Ge5SSe2Te2 (space group R3m) / PET-OMAD-S (machine-learned potential) / bulk elastic modulus: 43 GPa
Na2SnZrSe2S2 (space group P2/m) / SevenNet-l3i5 (machine-learned potential) / bulk elastic modulus: 35 GPa
Y4AsBi2Sb (space group Cmmm) / DFT-PBEsol / bulk elastic modulus: 66 GPa
PbSi5C6 (space group Pmm2) / DFT-PBEsol / bulk elastic modulus: 197 GPa
LuLaC2 (space group R-3m) / DFT-PBEsol / bulk elastic modulus: 110 GPa
BaY2O4 (space group Cmcm) / PET-MAD-S 1.6 (machine-learned potential) / bulk elastic modulus: 115 GPa
B5P2AsSb2 (space group C2) / DFT-PBEsol / bulk elastic modulus: 135 GPa
Zr3Au2Cd (space group P4/mmm) / DFT-PBEsol / bulk elastic modulus: 123 GPa
NaLiSn2I6 (space group R3) / PET-MAD-S 1.6 (machine-learned potential) / bulk elastic modulus: 14 GPa
Zr2Ta2SiGe (space group Imma) / DFT-PBEsol / bulk elastic modulus: 166 GPa
In2S2Se (space group I4_1md) / PET-OMAD-S (machine-learned potential) / bulk elastic modulus: 19 GPa
W3Ga (space group Pm-3n) / DFT-PBEsol / bulk elastic modulus: 278 GPa